Calculated properties

C<sub>28</sub>H<sub>32</sub>Cl<sub>2</sub>MnN<sub>8</sub>O<sub>2</sub> (space group P-1) was studied in r²SCAN+rVV10, where its valence band effective density of states N<sub>v</sub> at 300 K equals 1e+21 cm^-3, its spacing between the uppermost valence band and the next one of like spin equals 0.46 eV and its ΔE to VB top of opposite spin equals 1.81 eV.

Ba<sub>2</sub>CaO<sub>12</sub>Os<sub>3</sub> (space group C2) was studied in r²SCAN, where its CBM effective mass equals 8.50 mₑ.

AlGe<sub>2</sub>Ru<sub>3</sub> (space group Cmmm) was studied in r²SCAN, where its principal component of the electric field gradient at the aluminum site equals -0.81 ×10²¹ V/m², its η of the EFG at Al equals 0.75, its size of the Al NMR quadrupolar coupling C<sub>Q</sub> equals 2.86 MHz, its highest pure quadrupole resonance frequency of aluminum equals 0.790 MHz, its principal component of the electric field gradient at the germanium site equals 1.38 ×10²¹ V/m² and its η of the EFG at Ge equals 0.03.

CoPO<sub>3</sub>F·3H<sub>2</sub>O (space group P-1) was studied in r²SCAN+U+rVV10, where its G-modulus equals 15.9 GPa, its Young's modulus of elasticity equals 42.7 GPa, its Poisson coefficient equals 0.35, its D<sub>calc</sub> equals 2.67 g/cm³, its bulk modulus under hydrostatic loading equals 44.8 GPa and its universal elastic anisotropy index equals 2.7.

Within r²SCAN, Ca2AgGe3 (space group Fddd) is found to have a principal component of the electric field gradient at the silver site of 12.0 ×10²¹ V/m² and a η of the EFG at Ag of 0.01.

Within r²SCAN, Fe<sub>2</sub>Ta (space group Fd-3m) is found to have a magnetic moment at the Ta site of -0.26 Bohr magnetons and a magnetic moment at the Fe site of 2.39 Bohr magnetons.

AgCu<sub>2</sub>MgSc<sub>4</sub> (space group R-3m) was studied in r²SCAN, where its Re ε<sub>r</sub> at 633 nm wavelength equals -1.0 and its imaginary relative permittivity (2nk) at 633 nm equals 11.

NbMoSi (space group P-62m) was studied in r²SCAN, where its mean interband ε″ (800–2500 nm) equals 30.